Crystal, Space group, Theory, Remark, Energy of mixing from NbRh and NbCo in the Pmma structure [meV/atom]
Nb4CoRh3, Fmm2, HSE06, doubtful: it includes the strain energy of another functional's geometry, 23.51